- transfer of CH3 from adsorbed Si(CH3)2(OC(CF3)(CHC(CF3)(O))) to the Cu(111) surface to leave adsorbed Si(CH3)(OC(CF3)(CHC(CF3)(O))): rev-vdW-DF2 Si-C distance in the transition state (breaking bond) 3.13 Å, magnitude of the transition state's imaginary frequency (rigid slab) 93 cm-1, net Bader charge on the adsorbate in the transition state -0.91 e, zero-point correction to the forward barrier -0.06 eV
- reaction cyclo[CH(Si)CHCHCHCH]* → (Cp)* + Si* on Si-terminated HfSi(210) (axes b < c < a): rev-vdW-DF2 (remark: the barrier may be too low, as DFT didn't follow the whole path) Si-C distance in the transition state (breaking bond) 2.39 Å, magnitude of the transition state's imaginary frequency (rigid slab) 41 cm-1, net Bader charge on the adsorbate in the transition state -0.57 e, zero-point correction to the forward barrier -0.02 eV
- cyclo[CH(SiH)CHCHCHCH]* ⟶ (Cp)* + SiH* on CoSi2(110) with mixed Co/Si termination: rev-vdW-DF2 Si-C distance in the transition state (breaking bond) 2.55 Å, magnitude of the transition state's imaginary frequency (rigid slab) 131 cm-1, net Bader charge on the adsorbate in the transition state -0.44 e, zero-point correction to the forward barrier -0.06 eV
- reaction cyclo[CH(SiCl2)CHCHCHCH]* → (Cp)* + SiCl2* on Si-terminated Mo5Si3(110): rev-vdW-DF2 Si-C distance in the transition state (breaking bond) 2.58 Å, magnitude of the transition state's imaginary frequency (rigid slab) 185 cm-1, net Bader charge on the adsorbate in the transition state -1.25 e, zero-point correction to the forward barrier -0.03 eV